DFT results

r²SCAN run on VO2 (Cmcm), (110) surface, 4.7 Å film finished: average nearest-neighbor distance ⟨dNN⟩ = 1.767 Å, film thickness measured between the outermost atomic centers = 2.930 Å, min. internuclear distance = 1.682 Å